Computed values

crystal	case	method	remark	harmonic frequency [cm-1]
α-cristobalite SiO2(101) with 4.9 single silanols per nm²	band of the skeletal bend at CH bonded to two C and Ir (mixed with the antisymmetric Ir-C stretch of CH bonded to two C and Ir; the lower in wavenumber of 2 such; one mode per cell) at the reacting site after the step O-H* + Ir(EtCp)(cod) → O-Ir(cod)* + EtCpH (cod = 1,5-cyclooctadiene), 1.6 nm² cell	rev-vdW-DF2	such values missed their lab check in r2SCAN+rVV10; the product may have lower forms	595